r2SCAN gives germanium dioxide (I4̄2d) an electron effective mass of 0.50 m0. r2SCAN, of the electrons alone gives sulvanite VCu₃S₄ an index of refraction (n) of 2.613 and an optical birefringence of 0.000.